First-principles data

elementary step CH3OH* → CH3O* + H* on C6H6-covered Mo(110) with 1.7 preadsorbed C6H6 per nm², slab area 1.75 × 10⁻¹⁴ cm² per cell; harmonic transition-state theory on optB88-vdW//rev-vdW-DF2 (remark: the same calculation in rev-vdW-DF2 missed its lab check on clean surfaces' barriers); log10 of the forward rate coefficient in s⁻¹ at 200 °C: 10.8; log10 of the forward rate coefficient in s⁻¹ at 300 °C: 11.1; log10 of the forward rate coefficient in s⁻¹ at 400 °C: 11.4; lg(k_rev/s⁻¹) at 300 °C, site-normalised, unit coverages: -2.7